Simulation summary

Within DFT (r2SCAN), Au₂CuInSn₄ [P2/m] is found to have a min. In–1NN distance of 2.753 Å and a maximum first-shell In–neighbour separation r_max of 3.201 Å.
Within DFT (PBEsol), InNa₅S₄ [P2₁/m] is found to have a min. In–1NN distance of 2.471 Å and a maximum first-shell In–neighbour separation r_max of 2.492 Å.
Within DFT (PBE), AlGa₃In₂N₆ [Pm] is found to have a min. In–1NN distance of 2.105 Å and a maximum first-shell In–neighbour separation r_max of 2.189 Å.
Within DFT (PBE), CuInTe₂ (copper indium telluride) [C2/m] is found to have a min. In–1NN distance of 3.068 Å and a maximum first-shell In–neighbour separation r_max of 3.083 Å.
Within DFT (PBEsol), Al₂GaIn₃Sb₆ [Cm] is found to have a min. In–1NN distance of 2.780 Å and a maximum first-shell In–neighbour separation r_max of 2.821 Å.
Within DFT (PBEsol), Al₃In₂N₇Sc₂ [Cm] is found to have a min. In–1NN distance of 2.206 Å and a maximum first-shell In–neighbour separation r_max of 2.353 Å.